AsCdMg2P (P3m1, trigonal), under biaxial strain of +1.2% in the (0001) plane
functional: DFT (PBE)
remark: without LO-TO splitting
highest Γ-point phonon frequency: 275 1/cm

AlBiO3 (R3m, rhombohedral)
functional: DFT (r2SCAN)
remark: doubtful: it includes the strain energy of another functional's geometry
enthalpy of formation: -2.31 eV per atom

ordered GeTe0.5Se0.5 (R3m, rhombohedral), under biaxial strain of -2% in the (0001) plane
functional: DFT (PBEsol)
strain component in the direction normal to (0001): 2.059 %

Cd2Au (I4/mcm)
functional: DFT (LDA)
density of states within about 0.2 eV of the Fermi energy: 0.330 states/eV per atom

CoCsS3Tm (Cmcm, orthorhombic)
functional: DFT (PBE)
lattice parameter along the a axis: 3.926 Å
unit cell dimension b: 15.63 Å
unit-cell parameter c: 10.38 Å

Sr3ZrTi2O9 (P-3m1)
functional: DFT (LDA)
calculated band-gap energy: 2.17 eV

Ga2O3 (Ia-3)
functional: HSEsol
calculated band-gap energy: 4.14 eV
expt.: Ga2O3 (C2/m): band gap = 4.9 eV (direct)

Li2AgNbO4 (P-6m2), at 4 GPa
functional: DFT (PBEsol)
volume per atom: 12.0 Å³ per atom

B1 ClLi, under biaxial strain of +2.4% in the (110) plane, other dimensions fixed
functional: DFT (PBEsol)
avg. NN distance r_NN: 2.561 Å
distance from lithium to the closest atom in its first coordination shell: 2.561 Å
longest Li–X distance (X = first-shell neighbor): 2.591 Å

NiTi2 (Fd-3m, cubic), P = 3 GPa
functional: DFT (PBE)
remark: doubtful: the average over energy may be far from the value at the Fermi level itself, and can even change the other way
density of states within about 0.4 eV of the Fermi energy: 1.443 states/eV per atom

GaIn2P3 (Imm2, orthorhombic), +1.5% strain along [100], no Poisson relaxation
functional: PBE+SOC
CBM effective mass: 0.08 mₑ

Al2O6SnSr (P-3m1, trigonal)
functional: rSCAN
remark: doubtful: it includes the strain energy of another functional's geometry
enthalpy of formation: -2.64 eV per atom